{"compound": "SrFe2S4", "space_group": "I4/m", "system": "on the lattice of BaFe2S4", "method": "HSE03", "remark": "without LO-TO splitting", "ω_max(Γ) [cm-1]": 399}
{"compound": "Cu4AgTi", "space_group": "F-43m, #216", "system": "under +1.5% shear between [001] and [110]", "method": "HSE06", "DOS near EF (about ±0.2 eV) [states/eV per atom]": 0.484, "energy difference ΔE with respect to the unstrained lattice [meV atom⁻¹]": 0.667, "tangential stress [GPa]": 1.082}